Computed values

With r²SCAN+U, we obtain for MnIn₂TiO₆ (space group #146) a width of the fully spin-polarized energy window below the VBM of 1.67 eV and a width of the fully spin-polarized energy window above the CBM of 0.14 eV.

Calculations on LaMnO₄ (space group #14) with r²SCAN+U yield a width of the fully spin-polarized energy window below the VBM of 1.20 eV and a width of the fully spin-polarized energy window above the CBM of 0.96 eV.